First-principles data

Compound & Symmetry & System & Method & Remark & Result \\
\hline
amorphous In-Ga-Zn-O (In:Ga:Zn = 1:4:1) & - & Ga atom (bonded to 4 O at 1.79 to 1.91 Å), defect-free, quenched sample 5 & LAK on r2SCAN geometries & such values missed their lab check; a learned potential made the glass & ⁷¹Ga QCC (C_Q) -19.1 MHz \\
aqueous-phase scission of the hafnium–oxygen bond in Hf(OH)F2-OHf(OH)3 (a molecular model for HfO2) by the HF2⁻ ion & - & 3 further explicit waters, etchant at 1 mol/L, a path on which the metal first binds the new group & ωB97M-V/SMD//B3LYP-D4 & this method missed its lab check; the metal has fewer neighbors than in many solids, so may react far more easily than its film; the metal may hold too few waters; ωB97M-V's barriers on metals are below measured ones; forms with a further bridge, which can be much lower, were left out & ΔG‡(25 °C, largest rise from reactants or any earlier minimum) 58.6 kJ mol⁻¹; log10 of the pseudo-first-order Eyring rate constant per bond in s⁻¹ at 25 °C and 1 mol/L etchant 2.5 \\
O2 adsorbed on Rh(111) precovered with 2.5 Me-amd per nm² & - & 1.57 nm² cell, Me-amd: N,N'-dimethylacetamidinate & RPBE//rev-vdW-DF2 & the same calculation in rev-vdW-DF2 missed its lab check on clean surfaces & energy of adsorption (negative = exothermic) -1.08 eV \\
monoclinic HfO2 & P21/c & Zr on Hf's site next to a vacancy of O, charge +1, spin 1/2, on the O site with 3 Hf at a mean 2.08 Å, about C1 symmetry, nucleus: Hf with 6 O at 2.03 to 2.16 Å, 4.1 Å from the atom with the most spin & DD-PBE0 on HSE06 geometries & the isotropic part lacks core polarization & isotropic hyperfine coupling constant of ¹⁷⁷Hf 92.7 MHz; dipolar ¹⁷⁷Hf hyperfine coupling constant T (A∥ = a_iso + 2T) 8.24 MHz \\
short-circuited TiN(111)/wz-Al0.67Sc0.33N(0001)/TiN(111) heterostructure with each electrode terminated by its Ti plane & - & 8 cation planes thick, ordered alloy with zigzag chains of the rarer cation, rock-salt TiN strained to fit the film, abrupt single-domain model, with Ta in place of the metal of the electrode's first plane at its top interface, polarized toward the top interface & TASK on r2SCAN+rVV10 geometries & not checked against measurements; the electrode is strained by up to 5.6% & ΔSBH_n (top interface, relative to unmodified) -0.24 eV \\
gas-phase ion-pair formation e⁻ + ZrCl(NMe2)2 → ZrCl(NMe2)⁻ + NMe2⁺ (rearranged) + e⁻ & - & - & r2SCAN-D4//ωB97X-D3(BJ) & not checked against measurements & thermodynamic energy threshold E_thr at 0 K 9.11 eV \\
the Σ11 (113)[1-10] symmetric tilt grain boundary in fluorite NiSi2 & - & pulled along its normal at 0 K with the lateral lattice held, 42-site bicrystal 3.8 Å across at its narrowest with boundaries 12 Å apart, 450 eV cutoff, strain counted from the clean bicrystal's length, tension positive & DFT-r2SCAN & - & normal stress under 0% tensile strain 0.1 GPa; normal stress under 3% tensile strain 6.6 GPa; normal stress under 6% tensile strain 11.9 GPa; normal stress under 9% tensile strain 16.1 GPa; normal stress under 12% tensile strain 19.0 GPa; normal stress under 12.75% tensile strain 19.5 GPa \\
bare, unpassivated (100) MgO & - & Si atom (bonded to 2 H and 2 N, and to O of the surface) of intact adsorbed SiH2(NEt2)2, coverage 0.57 per nm² & HSE06 ΔSCF on r2SCAN+rVV10 geometries & not checked against measurements & Si 2p3/2 XPS binding-energy shift referenced to Si bonded to 2 H and 2 N in gaseous H2Si[N(C2H5)2]2 -0.82 eV \\
GaN (gallium nitride) & - & B_Ga–Be_Ga complex, charge 0, spin 1/2, about Cs symmetry, nucleus: Ga with 4 N at 1.94 to 2.00 Å, 2.81 Å from the atom with the most spin & DFT-HSE06 & the isotropic part lacks core polarization & ⁶⁹Ga principal hyperfine coupling constant (smallest in magnitude) -4.25 MHz; middle principal value of A(⁶⁹Ga) by magnitude -5.32 MHz; largest-magnitude principal value of the ⁶⁹Ga hyperfine tensor -5.73 MHz \\
bare Ir(111) & - & C atom (bonded to 2 H, and to 2 Ir of the surface) of intact adsorbed CH2, coverage 0.98 per nm² & PBEsol ΔSCF on r2SCAN+rVV10 geometries & at best metastable, as a reacted form is lower & C 1s binding energy (referenced to the Fermi level, calibrated to one measured line) 283.18 eV \\
a 5-atom Nb cluster on bare cubic TaN(100), distorted & - & lowest form found, unreacted with the surface & DFT-PBEsol & the same calculation in r2SCAN+rVV10 missed its lab check; rests on an intact structure that is metastable against reacting with the surface; the program warned about an electronic state; a soft, vacancy-free slab, unlike the real crystal & Eb = (E_slab + n E_atom − E_cluster/slab)/n 6.56 eV \\
clean rutile GeO2(110) & - & ordered monolayer of the carboxylic acid C9H18O2 (R-COOH → RCOO* + H*, R = octyl, H* on a surface anion) & rev-vdW-DF2 & not checked against measurements; sensitive to the slab's thickness; a small difference, which magnifies errors & reaction energy ΔEr per molecule inserted into the monolayer (from 2.80 to 3.74 molecules/nm², negative if downhill) -2.5 eV \\